DFT results

compound	symmetry	case	functional	remark	formation energy per step-edge period [meV]	ledge energy per unit length [meV/Å]
Co	P6₃/mmc, #194	step edge parallel to [1-210] (vicinal tilt toward (10-10)) between (10-11) terraces, vicinal surface: (30-32), unreconstructed, step height: one layer, terrace width: 12.5 Å, terrace termination: short d12, edge termination: lowest PBEsol energy, min. CN: 8 (Co)	LDA on rescaled PBEsol geometries	the same calculation in r2SCAN+rVV10 missed its lab check; depends on the convention for the terraces' area, here their perpendicular projection	120	49.5
Rh	Fm-3m, #225	ledge along [001] on the (110)-oriented surface, obtained from the unreconstructed stepped (320) surface with single-layer steps and 6.7 Å terraces	RPBE on rescaled PBEsol geometries	the same calculation in r2SCAN+rVV10 missed its lab check	235	61.1